Computed values

- ZrCoSi (Pnma, No. 62): DFT (r2SCAN) thermal expansion at 300 K (a) 7.3 ppm/K, thermal expansion at 300 K (b) 9.5 ppm/K, thermal expansion at 300 K (c) 6.3 ppm/K
- Na₂Er₂B₂TeO₁₀ (P2₁/c, No. 14): DFT (r2SCAN) electron Frohlich coupling 2.70, electron polaron binding 172 meV, electron polaron mass 1.2 m_e, hole Frohlich coupling 12.1, mean longitudinal polar phonon 61 meV
- BaCuF5 (Immm), at 300 K: DFT (r2SCAN) lattice thermal conductivity (a) 1.2 W/(m K), lattice thermal conductivity (b) 1.8 W/(m K), lattice thermal conductivity (c) 0.89 W/(m K)
- Ag6TaVS8 (P-4m2): HSE06 + spin-orbit coupling undoped Seebeck coefficient (900 K) 963 μV/K